ordered K0.5Na1.5SrTeI2 [C2/m] / r²SCAN+rVV10 / E_form: -1.7 eV atom⁻¹
CaY7Si8Te24 [R3] / RPBE (remark: on (0001)) / E_pzc from RPBE: 0.89 V / RPBE electric double-layer capacitance: 11.5 μF/cm²